[dielectric-dependent range-separated hybrid r²SCAN] Zn on Ge's site in free-standing monolayer GeSe (puckered): most stable charge state for E_F at midgap = 0.00 e, upper limit of the stable charge-state range = 0.00 e, lowest thermodynamically stable charge state = -2 e